According to HSE06 on r²SCAN geometries, an O atom (bonded to 2 In and 1 Zn; 3.63 Å from the defect) at an O vacancy (charge +2; the missing O was bonded to 1 Ga and 2 Zn; nearest metals Ga at 2.0 Å, Zn at 2.1 Å, Zn at 2.7 Å, Ga at 3.1 Å and Ga at 3.1 Å) in amorphous InGaZnO4 (cooled at 3 K/ps) (remark: such values missed their lab check; a learned potential made the glass; the structure isn't a minimum in HSE06; includes a lasting rearrangement of the glass) has a quadrupole coupling C_Q of ¹⁷O of 4.99 MHz.
According to LAK on r²SCAN geometries, an O atom (bonded to 3 In; 1.64 Å from the defect) at interstitial H (charge -1; as a hydroxyl; nearest metals In at 2.6 Å, In at 2.7 Å, In at 2.8 Å, In at 2.9 Å and In at 2.9 Å) in amorphous In-Zn oxide (In:Zn = 5:1) (remark: such values missed their lab check; a learned potential made the glass; it may ionize in a larger cell; metals trap two of the electrons, and in HSE06 such forms are almost never as stable as charge +1; includes a lasting rearrangement of the glass) has a quadrupole coupling C_Q of ¹⁷O of 2.84 MHz.
According to LAK on r²SCAN geometries, an O atom (bonded to 1 In and 2 Zn at 1.92 to 2.04 Å) in amorphous In-Ga-Zn-O (In:Ga:Zn = 3:1:2) (defect-free quenched configuration #7) (remark: such values missed their lab check; a learned potential made the glass) has a quadrupole coupling C_Q of ¹⁷O of 2.79 MHz.
According to r2SCAN meta-GGA, an O atom (bonded to 3 In and 1 Zn; 3.75 Å from the defect) at an O vacancy (charge +2; the missing O was bonded to 2 In, 1 Ga and 1 Zn; nearest metals Zn at 2.2 Å, Ga at 2.4 Å, In at 2.4 Å, In at 2.6 Å and Zn at 3.5 Å) in amorphous In-Ga-Zn-O (In:Ga:Zn = 2:1:1) (remark: such values missed their lab check; a learned potential made the glass) has a quadrupole coupling C_Q of ¹⁷O of 3.24 MHz and a field-gradient asymmetry η of 0.51.
At the r²SCAN with semicore states level, an O atom (bonded to 1 In, 1 Ga and 1 Zn at 1.83 to 2.04 Å) in amorphous In-Ga-Zn-O (In:Ga:Zn = 5:1:6) (defect-free quenched configuration #1) (remark: such values missed their lab check; a learned potential made the glass) shows a quadrupole coupling C_Q of ¹⁷O of 5.39 MHz.
According to HSE06 on r²SCAN geometries, an O atom (bonded to 2 In and 2 Ga; 3.87 Å from the defect) at interstitial H (charge +1; as a hydroxyl; nearest metals Ga at 2.5 Å, Ga at 2.5 Å, In at 2.6 Å, Ga at 2.9 Å and Ga at 3.3 Å) in amorphous In-Ga-Zn-O (In:Ga:Zn = 1:2:1) (remark: such values missed their lab check; a learned potential made the glass) has a quadrupole coupling C_Q of ¹⁷O of 3.24 MHz.
At the HSE06 on r²SCAN geometries level, an O atom (bonded to 2 In and 2 Ga; 3.24 Å from the defect) at an O vacancy (charge +2; the missing O was bonded to 2 In, 1 Ga and 1 Zn; nearest metals Zn at 1.9 Å, Ga at 2.0 Å, In at 2.4 Å, In at 2.6 Å and Ga at 3.3 Å) in amorphous In-Ga-Zn-O (In:Ga:Zn = 2:1:2) (remark: such values missed their lab check; a learned potential made the glass) shows a quadrupole coupling C_Q of ¹⁷O of 2.14 MHz.
According to r²SCAN with semicore states, an O atom (bonded to 4 Zn at 1.94 to 2.05 Å) in amorphous In-Ga-Zn-O (In:Ga:Zn = 1:3:6) (defect-free quenched configuration #3) (remark: such values missed their lab check; a learned potential made the glass) has a quadrupole coupling C_Q of ¹⁷O of -2.79 MHz.
According to HSE06 on r²SCAN geometries, an O atom (bonded to 2 In and 2 Zn; 2.84 Å from the defect) at interstitial H (charge +1; as a hydroxyl; nearest metals Zn at 2.1 Å, Zn at 2.4 Å, In at 2.6 Å, In at 2.7 Å and Zn at 2.7 Å) in a-In-Zn-O (cation ratio In:Zn = 1:3) (remark: such values missed their lab check; a learned potential made the glass; includes a lasting rearrangement of the glass; the sign means little, as η is near 1) has a quadrupole coupling C_Q of ¹⁷O of 1.57 MHz.
According to LAK on r²SCAN geometries, an O atom (bonded to 2 In and 1 Ga; 2.82 Å from the defect) at an O vacancy holding one H (charge +1; as H on metal; the missing O was bonded to 3 In; nearest metals In at 1.9 Å, In at 2.2 Å, In at 2.8 Å, In at 3.3 Å and In at 3.6 Å) in amorphous In-Ga-Zn-O (In:Ga:Zn = 10:1:1) (remark: such values missed their lab check; a learned potential made the glass) has a quadrupole coupling C_Q of ¹⁷O of 4.84 MHz.
At the LAK on r²SCAN geometries level, an O atom (bonded to 4 In; 3.75 Å from the defect) at an O vacancy holding two H (charge 0; as two H on metals; the missing O was bonded to 1 In and 2 Ga; nearest metals Ga at 1.8 Å, In at 2.2 Å, Ga at 2.5 Å, Ga at 2.9 Å and Ga at 3.5 Å) in amorphous In-Ga oxide (In:Ga = 3:1) (remark: such values missed their lab check; a learned potential made the glass) shows a quadrupole coupling C_Q of ¹⁷O of 3.55 MHz.
According to r2SCAN meta-GGA, an O atom (bonded to 2 In and 1 Ga; 2.83 Å from the defect) at an O vacancy holding one H (charge +1; as H on metal; the missing O was bonded to 2 In, 1 Ga and 1 Zn; nearest metals Ga at 1.9 Å, In at 2.4 Å, In at 2.5 Å, Zn at 2.6 Å and In at 3.4 Å) in amorphous In-Ga-Zn-O (In:Ga:Zn = 3:1:1) (remark: such values missed their lab check; a learned potential made the glass) has a quadrupole coupling C_Q of ¹⁷O of 3.70 MHz and a field-gradient asymmetry η of 0.69.